* non-crystalline Ga₂O₃, Ga atom (bonded to 5 O; to 6 O without the defect; 2.92 Å from the defect) at interstitial H (charge -1; as a hydroxyl; nearest metals Ga at 2.3 Å, Ga at 2.3 Å, Ga at 2.4 Å, Ga at 2.5 Å and Ga at 2.9 Å): HSE06 on r2SCAN geometries (remark: such values missed their lab check; a learned potential made the glass; metals trap two of the electrons; includes a lasting rearrangement of the glass) quadrupole interaction constant C_Q of the ⁷¹Ga nucleus -6.9 MHz
* low-density non-crystalline InGaZnO₄ (mass density 5.24 g/cm³), Ga atom (bonded to 4 O; to 5 O without the defect; 2.35 Å from the defect) at an O vacancy (charge +2; the missing O was bonded to 1 In, 1 Ga and 1 Zn; nearest metals Ga at 2.4 Å, In at 2.5 Å, Zn at 2.6 Å, Ga at 2.8 Å and Zn at 3.3 Å): LAK on r2SCAN geometries (remark: such values missed their lab check; a learned potential made the glass) quadrupole interaction constant C_Q of the ⁷¹Ga nucleus 14.0 MHz
* indium gallium oxide (amorphous, 1 In per 1 Ga), Ga atom (bonded to 4 O; 3.28 Å from the defect) at interstitial H (charge -1; as H on metal; nearest metals Ga at 1.7 Å, In at 1.8 Å, Ga at 2.7 Å, In at 3.1 Å and Ga at 3.3 Å): LAK on r2SCAN geometries (remark: such values missed their lab check; a learned potential made the glass; usually not the lowest form at this charge; includes a lasting rearrangement of the glass) quadrupole interaction constant C_Q of the ⁷¹Ga nucleus -13.6 MHz
* amorphous mixed oxide of indium, gallium and zinc in the atomic proportions 2:3:1, Ga atom (bonded to 4 O; 2.89 Å from the defect) at interstitial H (charge +1; as a hydroxyl; nearest metals Zn at 2.3 Å, Ga at 2.6 Å, In at 2.6 Å, In at 2.7 Å and Ga at 2.9 Å): r²SCAN (remark: such values missed their lab check; a learned potential made the glass; the sign means little, as η is near 1) quadrupole interaction constant C_Q of the ⁷¹Ga nucleus 17.9 MHz, quadrupolar asymmetry 0.91
* gallium zinc oxide (amorphous, 2 Ga per 1 Zn), Ga atom (bonded to 5 O at 1.88 to 2.21 Å), defect-free, quenched sample 4: r²SCAN (remark: such values missed their lab check; a learned potential made the glass) quadrupole interaction constant C_Q of the ⁷¹Ga nucleus -12.4 MHz, quadrupolar asymmetry 0.63
* amorphous Ga-Zn oxide (Ga:Zn = 5:1), Ga atom (bonded to 4 O; 3.86 Å from the defect) at interstitial H (charge +1; as a hydroxyl; nearest metals Ga at 2.3 Å, Ga at 2.4 Å, Ga at 2.5 Å, Ga at 2.6 Å and Ga at 3.4 Å): HSE06 on r2SCAN geometries (remark: such values missed their lab check; a learned potential made the glass; includes a lasting rearrangement of the glass) quadrupole interaction constant C_Q of the ⁷¹Ga nucleus 22.3 MHz
* indium gallium oxide (amorphous, 1 In per 5 Ga), Ga atom (bonded to 4 O at 1.81 to 1.86 Å), defect-free, quenched sample 5: HSE06 on r2SCAN geometries (remark: such values missed their lab check; a learned potential made the glass; the sign means little, as η is near 1) quadrupole interaction constant C_Q of the ⁷¹Ga nucleus -21.1 MHz
* amorphous Ga-Zn oxide (Ga:Zn = 1:1), Ga atom (bonded to 5 O; to 4 O without the defect; 2.64 Å from the defect) at interstitial H (charge -1; as a hydroxyl; nearest metals Zn at 2.5 Å, Ga at 2.6 Å, Ga at 2.6 Å, Zn at 2.7 Å and Zn at 2.9 Å): HSE06 on r2SCAN geometries (remark: such values missed their lab check; a learned potential made the glass; metals trap two of the electrons) quadrupole interaction constant C_Q of the ⁷¹Ga nucleus -9.9 MHz
* amorphous In-Ga-Zn oxide (In:Ga:Zn = 1:2:1), Ga atom (bonded to 4 O at 1.85 to 1.91 Å) (the higher in coupling of 2 such), defect-free, quenched sample 5: r²SCAN (remark: such values missed their lab check; a learned potential made the glass) quadrupole interaction constant C_Q of the ⁷¹Ga nucleus 21.9 MHz, quadrupolar asymmetry 0.56
* indium gallium oxide (amorphous, 1 In per 2 Ga), Ga atom (bonded to 4 O at 1.80 to 1.94 Å) (the higher in coupling of 2 such), defect-free, quenched sample 3: r²SCAN (remark: such values missed their lab check; a learned potential made the glass) quadrupole interaction constant C_Q of the ⁷¹Ga nucleus 22.4 MHz, quadrupolar asymmetry 0.69
* amorphous mixed oxide of indium, gallium and zinc in the atomic proportions 1:1:2, Ga atom (bonded to 4 O; 3.59 Å from the defect) (the lower in coupling of 2 such) at an O vacancy holding two H (charge 0; as two H on metals; the missing O was bonded to 1 In, 1 Ga and 2 Zn; nearest metals In at 2.1 Å, Zn at 2.1 Å, Zn at 2.1 Å, Ga at 2.5 Å and Zn at 3.4 Å): r²SCAN (remark: such values missed their lab check; a learned potential made the glass) quadrupole interaction constant C_Q of the ⁷¹Ga nucleus -11.0 MHz, quadrupolar asymmetry 0.50
* amorphous mixed oxide of indium, gallium and zinc in the atomic proportions 1:3:2, Ga atom (with a share of the trapped electrons; neighbours O at 1.91, 1.91 and 1.98 Å; nearest metal In at 2.68 Å; 2.96 Å from the defect) at interstitial H (charge -1; as a hydroxyl; nearest metals Ga at 2.4 Å, Zn at 2.4 Å, In at 2.7 Å, Ga at 3.0 Å and Ga at 3.0 Å): r²SCAN (remark: such values missed their lab check; a learned potential made the glass; metals trap two of the electrons, and in HSE06 such forms are almost never as stable as charge +1; the sign means little, as η is near 1) quadrupole interaction constant C_Q of the ⁷¹Ga nucleus 19.7 MHz, quadrupolar asymmetry 0.99
* amorphous mixed oxide of indium, gallium and zinc in the atomic proportions 10:1:1, Ga atom (with a share of the trapped electrons; neighbours O at 1.89, 1.89 and 1.95 Å; nearest metal In at 2.88 Å; 1.5 Å from the defect) at an O vacancy (charge 0; the missing O was bonded to 3 In and 1 Ga; nearest metals Ga at 1.5 Å, In at 2.2 Å, In at 2.2 Å, In at 2.8 Å and In at 3.6 Å): r²SCAN (remark: such values missed their lab check; a learned potential made the glass; the structure isn't a minimum in HSE06; includes a lasting rearrangement of the glass; the sign means little, as η is near 1) quadrupole interaction constant C_Q of the ⁷¹Ga nucleus 15.6 MHz, quadrupolar asymmetry 0.91
* amorphous mixed oxide of indium, gallium and zinc in the atomic proportions 3:2:1, Ga atom (bonded to 5 O; 3.25 Å from the defect) at interstitial H (charge -1; as H on metal; nearest metals Ga at 1.7 Å, In at 2.1 Å, In at 2.1 Å, In at 2.9 Å and Ga at 3.2 Å): LAK on r2SCAN geometries (remark: such values missed their lab check; a learned potential made the glass; usually not the lowest form at this charge) quadrupole interaction constant C_Q of the ⁷¹Ga nucleus 18.2 MHz
* amorphous mixed oxide of indium, gallium and zinc in the atomic proportions 2:1:2, Ga atom (neighbours O at 1.84, 1.97, 1.99 and 2.19 Å; H at 1.56 Å; nearest metal Ga at 3.07 Å; 1.56 Å from the defect) at an O vacancy with one H 2.9 Å away (charge -1; as H on metal; the missing O was bonded to 2 Ga and 1 Zn; the metals nearest to the vacant site are In at 2.1 Å, In at 2.1 Å, Zn at 2.2 Å, Zn at 3.3 Å and Ga at 3.4 Å): LAK on r2SCAN geometries (remark: such values missed their lab check; a learned potential made the glass; it may ionize in a larger cell; metals trap two of the electrons, and in HSE06 such forms are almost never as stable as charge +1; includes a lasting rearrangement of the glass; the sign means little, as η is near 1) quadrupole interaction constant C_Q of the ⁷¹Ga nucleus 18.7 MHz, quadrupolar asymmetry 0.93
* amorphous Ga-Zn oxide (Ga:Zn = 1:2), Ga atom (bonded to 4 O; 3.43 Å from the defect) at interstitial H (charge -1; as H on metal; nearest metals Zn at 1.6 Å, Ga at 2.9 Å, Zn at 3.0 Å, Zn at 3.2 Å and Ga at 3.4 Å): HSE06 on r2SCAN geometries (remark: such values missed their lab check; a learned potential made the glass; usually not the lowest form at this charge) quadrupole interaction constant C_Q of the ⁷¹Ga nucleus 13.4 MHz